Computed values

alpha-aluminium oxide, Ge_Al, charge -2, spin 1/2, about C3 symmetry, nucleus: Al with 6 O at 1.84 to 2.00 Å, 4.52 Å from the atom with the most spin, mean of 3 alike by r²SCAN on HSE06 geometries (remark: this charge is never the stable one; the isotropic part lacks core polarization) => ²⁷Al isotropic hyperfine coupling constant 6.74 MHz, ²⁷Al dipolar hyperfine coupling b (A∥ = a_iso + 2b) 0.59 MHz